Calculated properties

Li5Sn (space group P6/mmm) by r2SCAN → incompressibility 24 GPa